Relaxed structures from a DFT study of these cases:
- an O vacancy with added S near the interface of amorphous Al2O3 on amorphous InGaZnO4
- an O vacancy near the interface of amorphous Al2O3 on amorphous InGaZnO4

They can include metastable forms and reference structures, such as a clean host or a free molecule. Learned potentials proposed many of the starting structures, and made any amorphous part.

A periodic cell (Al52Ga20In20O157SZn20, charge +6), relaxed in r2SCAN:
270
Lattice="11 0 0 0 11 0 0 0 25.6374" pbc="T T T"
O 0.838 10.199 0.093
O 6.973 8.852 0.321
In 2.179 3.767 0.394
Ga 5.071 4.411 0.369
Zn 3.74 1.012 0.537
O 5.582 2.624 0.732
Zn 5.291 9.666 0.867
In 10.805 6.087 1.082
O 9.259 4.487 1.185
O 3.665 5.157 1.312
In 2.939 7.046 1.278
O 1.061 7.886 1.265
In 8.761 8.613 1.326
O 10.892 1.224 1.565
Zn 10.609 3.096 1.625
O 2.852 2.231 1.717
Zn 1.833 9.762 1.664
O 3.65 8.942 1.937
O 4.983 0.175 2.069
O 0.844 4.521 2.193
O 6.17 4.969 2.172
S 6.067 6.521 2.211
Ga 5.885 1.753 2.341
O 7.514 6.949 2.363
O 9.964 7.229 2.67
O 9.016 10.105 2.682
Ga 10.47 0.208 3.018
O 7.526 1.514 3.031
O 0.756 9.805 3.322
O 1.904 6.733 3.423
Ga 2.97 1.941 3.504
Zn 8.831 5.978 3.591
O 5.457 6.72 3.618
Ga 0.422 7.906 3.604
In 4.339 9.938 3.741
O 4.844 2.432 3.754
Ga 1.674 4.841 3.821
Zn 8.442 2.796 4.019
Zn 5.339 4.462 4.009
O 6.263 9.37 4.204
O 1.733 2.973 4.32
In 7.827 10.769 4.298
O 2.936 0.325 4.365
O 9.486 4.322 4.353
O 10.019 1.295 4.501
O 3.543 4.9 4.537
Zn 3.523 6.829 4.608
O 6.775 3.709 5.146
O 3.274 8.672 5.105
Zn 1.642 9.891 5.089
O 8.171 6.74 5.321
Zn 0.105 2.947 5.439
O 0.116 8.032 5.427
Ga 5.687 2.225 5.52
In 6.453 7.82 5.523
O 1.04 5 5.651
O 6.718 0.777 5.8
O 9.029 10.024 5.829
In 8.656 4.784 6.241
In 2.801 3.939 6.324
O 4.919 6.722 6.346
O 4.15 2.24 6.5
Zn 0.629 6.547 6.662
In 9.239 8.159 6.701
O 1.046 10.677 6.75
In 10.019 0.602 6.82
O 9.636 2.799 6.927
Zn 2.766 0.864 7.002
O 1.411 2.523 7.071
In 3.812 8.296 7.163
O 4.269 10.359 7.326
O 9.801 6.19 7.471
O 7.032 8.64 7.492
Zn 5.639 5.428 7.691
O 1.84 7.713 7.714
In 6.522 10.796 7.658
O 4.008 4.418 7.94
O 7.413 4.563 7.87
Ga 0.954 9.349 8.046
O 8.478 0.459 8.289
O 6.077 1.875 8.53
O 10.229 8.922 8.497
In 8.057 2.615 8.564
Ga 4.423 2.704 8.565
In 0.305 3.147 8.758
O 10.967 1.046 9.078
O 3.36 1.172 9.051
Zn 8.668 5.57 9.113
O 4.246 8.375 9.212
Ga 3.977 10.283 9.271
O 5.921 6.147 9.463
O 2.037 9.812 9.462
O 9.51 3.855 9.626
In 6.368 8.193 9.7
O 5.867 10.392 9.731
Zn 2.287 7.668 9.786
Zn 1.623 0.651 9.989
O 1.711 3.927 10.031
Ga 10.04 7.955 10.134
O 8.341 7.161 10.178
In 9.441 0.242 10.308
O 4.579 3.432 10.381
Zn 6.107 1.289 10.534
O 0.524 6.974 10.464
O 7.978 1.769 10.579
Ga 4.743 5.288 10.568
O 3.233 6.404 10.873
Ga 2.919 3.033 11.195
O 9.767 9.416 11.239
O 2.181 1.427 11.612
In 9.181 3.032 11.741
In 1.247 5.352 11.684
O 3.443 9.399 11.835
Zn 7.534 6.415 12.031
O 5.942 8.513 11.99
O 10.175 1.06 12.148
Ga 4.266 7.552 12.056
O 5.259 1.234 12.225
O 5.46 5.968 12.183
O 0.007 3.688 12.351
O 8.178 4.697 12.448
Zn 4.996 10.366 12.501
O 2.871 4.203 12.576
Ga 0.863 1.316 12.876
Ga 9.821 9.025 13.053
O 8.338 7.849 13.233
Ga 2.266 9.164 13.269
O 0.53 8.317 13.408
Zn 4.372 4.848 13.512
O 3.197 7.424 13.524
Ga 6.038 2.029 13.658
O 7.922 2.222 13.691
O 0.645 5.625 13.717
Ga 6.726 8.514 13.807
O 1.46 10.805 13.774
O 5.939 3.823 13.997
Al 0.011 4.031 14.149
Al 7.746 4.164 14.081
O 6.271 10.264 14.102
O 0.521 2.27 14.409
O 9.517 10.109 14.507
Al 0.65 7.048 14.664
In 9.366 1.202 14.878
O 9.37 3.897 14.93
O 7.43 5.681 15.062
O 3.038 9.319 15.102
O 5.698 7.702 15.228
O 4.097 5.754 15.314
Al 3.609 7.595 15.315
O 5.362 1.529 15.357
Al 1.827 10.523 15.509
O 10.196 7.334 15.603
Al 6.202 0.019 15.7
O 3.017 3.391 15.705
Al 5.789 5.815 15.844
O 1.955 6.839 15.815
O 0.648 4.255 15.998
Al 2.434 5.058 15.997
Al 8.64 6.582 16.042
Al 9.793 9.089 15.968
Al 1.33 2.518 16.098
O 7.849 0.402 16.261
O 2.18 1.002 16.298
O 8.156 8.357 16.281
Al 4.575 2.833 16.355
O 0.408 9.783 16.358
O 10.436 1.934 16.66
Al 9.74 3.652 16.741
O 5.692 4.206 16.762
O 5.512 9.858 16.826
Al 6.5 8.319 16.902
O 8.907 5.258 17.245
O 8.027 2.94 17.321
O 3.94 7.736 17.267
O 6.616 6.507 17.391
Al 7.207 4.462 17.639
Al 7.917 1.27 17.798
O 2.498 5.207 17.766
Al 4.16 9.368 17.828
O 2.731 10.248 17.849
O 4.254 2.017 17.885
O 1.508 2.627 18.04
Al 2.609 1.11 18.122
Al 2.599 6.911 18.134
Al 0.946 9.691 18.07
O 1.325 8.037 18.501
O 10.309 3.625 18.555
Al 1.172 4.344 18.627
O 10.176 9.206 18.63
O 6.464 0.689 18.651
Al 10.829 1.855 18.666
O 6.77 8.65 18.673
O 0.83 0.292 18.857
O 9.233 0.879 18.902
O 0.187 5.836 18.96
Al 9.501 5.193 19.178
Al 7.203 6.941 19.152
O 8.946 6.937 19.284
Al 10.694 7.552 19.265
Al 5.055 1.652 19.446
O 7.318 4.912 19.356
Al 6.412 10.169 19.632
O 4.633 9.368 19.738
Al 9.404 10.326 19.74
O 3.378 6.734 19.782
O 3.359 0.974 19.884
O 1.989 4.234 20.259
O 0.435 1.994 20.478
O 5.849 2.919 20.483
O 5.983 6.698 20.479
Al 4.569 7.734 20.585
O 7.886 9.949 20.598
Al 0.933 0.263 20.709
Al 6.074 4.775 20.73
O 2.057 9.763 20.829
O 5.641 0.375 20.923
Al 3.708 10.553 20.884
O 9.722 4.947 20.965
Al 2.923 5.518 20.97
O 0.039 7.596 21.016
O 10.372 10.508 21.168
Al 1.39 3.057 21.429
O 4.41 4.817 21.71
Al 6.583 1.76 21.765
Al 0.1 5.89 21.78
Al 1.579 8.242 21.758
O 8.307 2.41 21.944
O 1.87 6.406 22.048
Al 8.747 4.098 22.101
O 3.719 8.155 22.094
O 7.135 4.867 22.197
Al 7.818 9.935 22.349
O 2.834 2.544 22.399
O 1.121 0.499 22.511
O 0.601 4.134 22.525
O 3.803 10.897 22.672
Al 4.189 3.519 22.938
O 6.355 9.183 22.937
Al 10.73 10.331 22.925
O 7.394 0.515 23.028
O 9.2 9.224 23.132
Al 2.56 1.006 23.243
O 5.639 2.491 23.184
O 10.261 6.131 23.336
O 0.782 8.882 23.317
Al 8.766 1.635 23.569
Al 6.682 5.718 23.632
Al 5.14 10.323 23.606
O 9.259 3.793 23.84
Al 9.424 7.582 23.767
Al 3.812 7.663 23.784
O 5.27 6.675 24.015
O 7.753 7.055 23.994
O 10.141 0.647 24.097
Al 10.978 4.383 24.115
Al 6.39 8.147 24.428
O 3.867 3.926 24.625
O 4.693 8.97 24.692
Al 6.153 1.891 24.794
O 2.281 1.185 24.937
O 2.491 7.604 24.88
O 5.279 0.41 24.985
O 7.87 2.074 25.087
O 6.683 4.691 25.063
Al 0.913 8.507 25.1
O 0.976 5.336 25.22
O 0.33 2.873 25.261
Al 0.454 0.986 25.417
O 10.057 7.871 25.421
Ga 8.278 3.843 25.465

A periodic cell (Al52Ga20In20O157SZn20, charge +4), relaxed in r2SCAN:
270
Lattice="11 0 0 0 11 0 0 0 25.6374" pbc="T T T"
O 7.229 9.084 0.087
O 0.594 10.097 0.124
In 2.495 3.814 0.358
Zn 3.69 0.838 0.59
Zn 5.514 9.661 0.922
O 5.647 2.935 0.986
In 10.862 6.034 1.129
Ga 5.696 4.836 1.192
O 1.089 7.788 1.199
O 9.307 4.23 1.302
O 3.878 5.264 1.281
In 3.006 7.104 1.26
In 8.907 8.751 1.277
O 10.973 1.163 1.588
Zn 10.926 3.039 1.593
O 2.899 2.216 1.691
Zn 1.682 9.721 1.667
O 3.505 9.07 1.905
O 5.078 0.186 2.043
S 5.946 7.38 2.067
O 0.985 4.532 2.176
Ga 5.884 1.814 2.391
O 7.477 7.457 2.382
O 6.759 4.728 2.736
O 9.935 7.176 2.659
O 8.986 10.213 2.699
Ga 10.501 0.2 3.072
O 7.558 1.697 3.073
Zn 8.292 3.434 3.064
O 0.677 9.705 3.358
Ga 3.001 2.002 3.496
Zn 8.495 6.111 3.52
O 1.817 6.765 3.491
O 5.297 7.068 3.504
Ga 0.302 7.849 3.728
In 4.3 9.966 3.684
O 4.852 2.436 3.841
Ga 1.668 4.877 3.864
Zn 5.377 4.725 4.084
O 2.867 0.343 4.241
In 7.857 0.007 4.344
O 1.742 2.998 4.325
O 9.348 4.426 4.295
O 6.207 9.666 4.385
O 3.518 4.96 4.541
O 10.218 1.178 4.617
Zn 3.474 6.907 4.593
O 3.223 8.749 5.119
Zn 1.639 9.989 5.052
O 8.03 6.77 5.335
Zn 0.034 2.913 5.375
In 6.375 7.947 5.455
O 10.987 7.989 5.522
Ga 5.655 2.356 5.589
O 6.341 4.081 5.649
O 0.993 4.959 5.68
O 6.838 1.032 5.918
O 8.919 10.032 5.862
In 8.528 4.72 6.175
In 2.775 3.912 6.317
O 4.889 6.771 6.277
O 4.098 2.194 6.559
Zn 0.539 6.488 6.699
In 9.135 8.139 6.702
In 10.005 0.581 6.799
O 1.028 10.643 6.762
O 9.66 2.783 6.961
Zn 2.715 0.843 7.061
O 1.405 2.477 7.071
In 3.775 8.284 7.16
O 4.261 10.349 7.343
Zn 5.679 5.274 7.448
O 9.716 6.156 7.443
O 6.984 8.671 7.496
In 6.509 10.825 7.63
O 1.806 7.66 7.711
O 3.98 4.409 7.95
O 7.479 4.506 7.961
Ga 0.908 9.292 8.019
O 8.482 0.434 8.32
O 10.184 8.881 8.494
O 6.055 1.862 8.58
In 8.068 2.577 8.569
Ga 4.391 2.677 8.557
In 0.284 3.107 8.721
O 10.962 1.023 9.138
O 3.344 1.133 9.095
Zn 8.717 5.529 9.095
O 4.205 8.361 9.221
O 5.84 6.144 9.251
Ga 3.969 10.259 9.279
O 1.99 9.762 9.446
In 6.347 8.149 9.583
O 9.543 3.817 9.678
O 5.859 10.36 9.736
Zn 2.231 7.647 9.765
Zn 1.616 0.595 10.012
O 1.681 3.898 10.026
Ga 9.993 7.923 10.12
O 8.298 7.116 10.166
In 9.421 0.215 10.325
O 4.54 3.426 10.371
Ga 4.695 5.294 10.374
Zn 6.09 1.267 10.522
O 0.469 6.928 10.455
O 7.968 1.744 10.605
O 3.188 6.373 10.832
Ga 2.897 3.024 11.194
O 9.743 9.38 11.238
O 2.174 1.41 11.623
In 9.185 3.014 11.728
In 1.207 5.303 11.651
O 3.439 9.387 11.804
O 5.453 5.928 12.031
Zn 7.508 6.377 11.973
Ga 4.26 7.524 11.979
O 5.931 8.481 11.992
O 10.125 0.997 12.23
O 5.253 1.208 12.223
O 0.04 3.57 12.368
Zn 5.029 10.327 12.45
O 8.209 4.688 12.46
O 2.826 4.179 12.6
Ga 0.845 1.314 12.865
Ga 9.812 8.984 13.043
O 8.335 7.8 13.229
Ga 2.277 9.147 13.244
Zn 4.388 4.858 13.409
O 0.539 8.299 13.385
O 3.231 7.399 13.48
Ga 6.024 2.021 13.644
O 7.902 2.213 13.701
O 0.526 5.606 13.652
Ga 6.717 8.474 13.78
O 1.466 10.787 13.759
O 5.929 3.823 13.976
Al 7.752 4.133 14.074
O 6.284 10.227 14.092
Al 0.008 3.988 14.15
O 0.505 2.214 14.437
O 9.522 10.059 14.508
Al 0.638 7.011 14.616
In 9.387 1.165 14.819
O 9.371 3.861 14.938
O 7.437 5.639 15.069
O 3.031 9.279 15.084
O 5.706 7.655 15.218
O 5.371 1.502 15.346
O 4.102 5.711 15.285
Al 3.607 7.551 15.277
Al 1.823 10.49 15.487
O 10.209 7.302 15.592
O 3.017 3.35 15.717
O 1.957 6.785 15.735
Al 6.217 10.989 15.682
Al 5.787 5.763 15.825
O 0.666 4.23 15.963
Al 2.439 5.023 15.982
Al 8.659 6.542 16.026
Al 9.802 9.049 15.967
Al 1.329 2.483 16.105
O 7.87 0.384 16.226
O 2.17 0.958 16.306
Al 4.578 2.796 16.345
O 8.168 8.307 16.29
O 0.418 9.745 16.353
O 10.428 1.911 16.671
Al 9.725 3.62 16.749
O 5.692 4.168 16.763
O 5.519 9.816 16.802
Al 6.5 8.268 16.879
O 8.921 5.239 17.249
O 3.933 7.702 17.245
O 8.023 2.93 17.329
O 6.603 6.454 17.394
Al 7.204 4.458 17.646
Al 7.938 1.248 17.762
O 2.46 5.197 17.757
Al 4.176 9.328 17.821
O 4.249 1.974 17.866
O 2.742 10.2 17.854
O 1.51 2.597 18.038
Al 2.611 1.067 18.127
Al 0.961 9.648 18.064
Al 2.629 6.883 18.158
O 1.32 7.979 18.486
O 6.474 0.654 18.577
O 10.313 3.603 18.562
O 6.76 8.608 18.648
O 10.189 9.172 18.616
Al 10.838 1.825 18.658
Al 1.172 4.308 18.655
O 0.835 0.251 18.856
O 9.24 0.862 18.887
O 0.19 5.782 19.089
Al 9.476 5.149 19.238
Al 7.209 6.912 19.152
O 8.953 6.912 19.293
Al 10.695 7.521 19.287
Al 5.074 1.622 19.412
O 7.354 4.903 19.37
Al 6.42 10.149 19.581
O 4.651 9.34 19.737
Al 9.438 10.313 19.716
O 3.426 6.708 19.776
O 3.375 0.939 19.874
O 2.037 4.161 20.251
O 5.893 2.92 20.396
O 0.442 1.957 20.47
O 6.007 6.673 20.496
O 7.906 9.931 20.526
Al 4.594 7.718 20.624
Al 0.946 0.231 20.726
O 5.673 0.39 20.839
Al 6.105 4.762 20.771
O 2.074 9.749 20.841
Al 2.928 5.487 20.949
Al 3.738 10.531 20.903
O 9.662 4.893 21.026
O 0.02 7.609 21.028
O 10.373 10.495 21.163
Al 1.394 3.008 21.434
Al 6.575 1.766 21.708
O 4.404 4.79 21.688
Al 0.089 5.862 21.762
Al 1.589 8.212 21.776
O 1.849 6.37 21.979
O 8.289 2.336 22.06
O 3.685 8.142 22.09
Al 8.741 4.044 22.224
O 7.113 4.829 22.293
Al 7.809 9.832 22.261
O 2.806 2.462 22.401
O 1.12 0.46 22.54
O 0.616 4.104 22.511
O 3.917 10.891 22.67
O 6.314 9.117 22.77
Al 4.174 3.451 22.854
Al 10.707 10.322 22.936
O 7.219 0.365 23.016
O 5.656 2.522 23.021
O 9.194 9.199 23.101
Al 2.599 0.906 23.282
O 10.354 6.139 23.341
O 0.77 8.863 23.312
Al 5.416 10.601 23.613
Al 8.533 1.47 23.67
Al 6.664 5.732 23.733
Al 9.461 7.553 23.751
Al 3.942 7.902 23.816
O 9.322 3.868 23.934
O 7.789 7.056 23.921
O 10.033 0.628 24.114
Al 0.084 4.319 24.145
O 5.311 6.796 24.054
Al 6.502 8.239 24.338
O 4.101 3.543 24.611
O 4.883 9.188 24.696
Al 5.71 2.436 24.869
O 2.597 7.747 24.866
O 5.184 0.749 24.959
O 2.24 0.896 24.968
O 7.58 2.175 24.991
Al 0.912 8.449 25.082
O 0.49 2.816 25.24
O 6.783 4.821 25.247
O 1.093 5.291 25.241
Al 0.439 0.917 25.418
O 10.078 7.78 25.41
Ga 8.315 3.775 25.491

A periodic cell (Al52Ga20In20O157SZn20, charge +5, net moment 1 μB), relaxed in r2SCAN:
270
Lattice="11 0 0 0 11 0 0 0 25.6374" pbc="T T T"
O 7.413 9.127 0.031
O 0.357 10.016 0.226
In 2.474 3.83 0.326
Zn 3.666 0.787 0.611
Zn 5.962 10.187 0.648
O 5.668 2.841 0.973
Ga 5.632 4.695 1.095
In 10.885 6.039 1.132
In 9.223 8.962 1.121
O 3.908 5.314 1.213
In 3.099 7.181 1.199
O 1.145 7.76 1.169
O 9.306 4.225 1.29
O 0.019 1.179 1.608
O 2.94 2.243 1.649
Zn 10.931 3.054 1.552
Zn 1.627 9.697 1.697
O 3.454 9.119 1.907
O 5.162 0.206 2.033
S 6.011 7.59 2.141
O 0.999 4.539 2.164
O 7.488 7.574 2.396
Ga 5.913 1.84 2.459
O 6.633 4.828 2.641
O 9.966 7.293 2.604
O 8.98 10.308 2.652
Zn 8.233 3.601 3.023
Ga 10.509 0.253 3.108
O 7.584 1.804 3.141
O 5.27 7.205 3.429
O 0.651 9.729 3.399
Ga 2.998 2.03 3.458
O 1.783 6.781 3.534
Zn 8.61 6.325 3.619
In 4.329 9.961 3.621
Ga 0.302 7.882 3.778
O 4.838 2.473 3.851
Ga 1.648 4.895 3.869
O 2.884 0.346 4.123
Zn 5.348 4.694 4.059
O 1.757 3.014 4.317
O 9.287 4.584 4.26
In 7.872 0.05 4.359
O 6.232 9.678 4.355
O 3.514 5.001 4.533
Zn 3.424 6.934 4.646
O 10.238 1.208 4.656
Zn 1.697 10.066 5.043
O 3.252 8.791 5.121
Zn 0.099 2.883 5.446
O 7.98 6.845 5.384
Ga 5.651 2.372 5.614
O 6.341 4.094 5.62
O 10.938 7.956 5.552
In 6.355 8.053 5.569
O 0.983 4.945 5.691
O 6.808 1.026 5.928
O 8.927 10.046 5.856
In 8.515 4.733 6.173
In 2.786 3.926 6.316
O 4.877 6.806 6.281
O 4.085 2.202 6.562
Zn 0.514 6.467 6.723
In 9.126 8.163 6.743
In 9.999 0.586 6.831
O 1.039 10.649 6.757
O 9.651 2.808 6.959
Zn 2.709 0.857 7.121
O 1.407 2.492 7.085
In 3.749 8.307 7.187
O 4.244 10.364 7.377
Zn 5.671 5.308 7.46
O 9.692 6.159 7.457
O 6.98 8.72 7.556
O 1.792 7.659 7.711
In 6.47 10.866 7.678
O 3.98 4.427 7.948
O 7.457 4.516 7.952
Ga 0.903 9.295 8.013
O 8.458 0.45 8.324
O 10.179 8.901 8.506
O 6.04 1.886 8.588
In 8.056 2.594 8.578
Ga 4.375 2.699 8.575
In 0.269 3.124 8.733
O 10.938 1.027 9.109
O 3.327 1.153 9.114
Zn 8.686 5.536 9.103
O 4.191 8.368 9.241
O 5.835 6.162 9.264
Ga 3.944 10.264 9.327
O 1.973 9.772 9.448
In 6.331 8.168 9.638
O 9.526 3.828 9.683
Zn 2.217 7.647 9.775
O 5.827 10.388 9.777
Zn 1.582 0.605 10.011
O 1.681 3.896 10.025
Ga 9.985 7.923 10.128
O 8.289 7.122 10.177
In 9.4 0.216 10.319
O 4.531 3.434 10.381
Ga 4.693 5.301 10.388
O 0.46 6.923 10.444
Zn 6.068 1.302 10.547
O 7.95 1.751 10.605
O 3.179 6.37 10.836
Ga 2.889 3.017 11.207
O 9.723 9.382 11.234
O 2.159 1.402 11.621
In 1.197 5.296 11.646
In 9.174 3.007 11.734
O 3.43 9.39 11.8
O 5.445 5.931 12.044
Zn 7.509 6.372 11.987
Ga 4.248 7.524 11.982
O 5.921 8.484 11.986
O 10.113 0.989 12.209
O 5.218 1.221 12.239
O 0.044 3.539 12.359
O 8.198 4.679 12.463
Zn 5.016 10.335 12.454
O 2.81 4.174 12.61
Ga 0.826 1.305 12.861
Ga 9.798 8.99 13.038
O 8.322 7.802 13.232
Ga 2.265 9.144 13.241
Zn 4.371 4.858 13.416
O 0.525 8.296 13.366
O 3.219 7.397 13.477
O 0.479 5.598 13.625
Ga 6.002 2.022 13.658
O 7.88 2.202 13.697
Ga 6.702 8.469 13.783
O 1.451 10.778 13.757
O 5.913 3.825 13.989
Al 10.997 3.971 14.136
Al 7.739 4.121 14.075
O 6.264 10.22 14.097
O 0.482 2.189 14.439
O 9.509 10.066 14.502
Al 0.617 7.001 14.588
In 9.371 1.173 14.829
O 9.36 3.834 14.927
O 7.433 5.622 15.077
O 3.012 9.267 15.09
O 5.698 7.64 15.221
O 4.082 5.7 15.298
Al 3.58 7.535 15.276
O 5.355 1.493 15.358
Al 1.8 10.477 15.485
O 10.195 7.299 15.569
O 3 3.343 15.739
O 1.931 6.767 15.707
Al 6.205 10.981 15.687
Al 5.774 5.745 15.818
O 0.646 4.214 15.935
Al 9.789 9.041 15.947
Al 2.402 5.014 15.988
Al 8.655 6.537 16.019
Al 1.321 2.467 16.107
O 7.856 0.386 16.232
O 2.159 0.937 16.312
O 8.162 8.302 16.289
Al 4.564 2.786 16.357
O 0.399 9.728 16.358
O 10.433 1.911 16.686
Al 9.748 3.633 16.735
O 5.682 4.154 16.77
O 5.514 9.802 16.811
Al 6.496 8.251 16.878
O 8.945 5.244 17.244
O 3.906 7.683 17.243
O 8.04 2.936 17.329
O 6.607 6.435 17.391
Al 7.209 4.459 17.627
Al 7.926 1.256 17.764
O 2.364 5.203 17.767
Al 4.16 9.311 17.81
O 4.234 1.95 17.872
O 2.718 10.166 17.872
O 1.512 2.578 18.044
Al 2.597 1.041 18.129
Al 0.938 9.614 18.068
Al 2.626 6.869 18.184
O 1.272 7.919 18.486
O 6.468 0.649 18.59
Al 10.839 1.819 18.64
O 10.352 3.637 18.552
O 10.181 9.164 18.644
Al 1.195 4.261 18.744
O 6.76 8.579 18.651
O 0.815 0.229 18.854
O 9.233 0.881 18.888
Al 7.217 6.886 19.145
Al 9.458 5.107 19.277
O 8.973 6.875 19.277
Al 10.677 7.526 19.347
Al 5.057 1.603 19.414
O 7.355 4.882 19.359
O 0.244 5.726 19.451
Al 6.415 10.127 19.569
O 4.647 9.319 19.726
Al 9.437 10.332 19.709
O 3.467 6.668 19.767
O 3.363 0.913 19.886
O 2.172 4.066 20.26
O 5.885 2.895 20.405
O 0.458 1.955 20.453
O 6.032 6.646 20.505
O 7.908 9.925 20.505
Al 4.62 7.695 20.617
Al 0.936 0.223 20.715
Al 6.109 4.74 20.771
O 2.057 9.726 20.843
O 5.666 0.353 20.853
Al 3.722 10.492 20.898
O 9.565 4.838 21.042
Al 2.958 5.46 20.956
O 10.96 7.679 21.083
O 10.348 10.521 21.17
Al 1.45 2.951 21.44
Al 0.086 5.821 21.593
Al 6.57 1.731 21.69
O 4.423 4.77 21.73
Al 1.57 8.199 21.784
O 1.838 6.375 21.906
O 8.276 2.277 22.072
O 3.722 8.128 22.082
Al 8.706 3.986 22.244
Al 7.839 9.776 22.231
O 7.086 4.768 22.311
O 0.641 4.087 22.438
O 1.109 0.46 22.53
O 2.819 2.41 22.472
O 6.351 9.039 22.726
O 3.907 10.839 22.68
Al 4.193 3.411 22.87
Al 10.707 10.305 22.924
O 7.223 0.292 23.024
O 5.651 2.436 23.029
O 9.216 9.154 23.091
O 10.408 6.083 23.248
Al 2.583 0.836 23.31
O 0.801 8.887 23.329
Al 5.45 10.552 23.529
Al 8.529 1.408 23.662
Al 6.67 5.707 23.728
Al 9.508 7.484 23.679
Al 4.015 7.93 23.805
O 9.34 3.852 23.928
O 7.832 7.001 23.924
O 10.03 0.591 24.126
Al 0.092 4.39 24.052
O 5.347 6.787 24.087
Al 6.576 8.219 24.34
O 4.135 3.495 24.637
O 5.004 9.181 24.701
O 2.648 7.803 24.832
Al 5.738 2.379 24.858
O 2.199 0.679 25.002
O 5.237 0.668 24.971
O 7.604 2.127 24.991
Al 0.931 8.412 25.066
O 0.539 2.792 25.208
O 6.776 4.755 25.219
O 1.095 5.294 25.211
O 10.148 7.679 25.338
Al 0.407 0.892 25.437
Ga 8.337 3.745 25.472
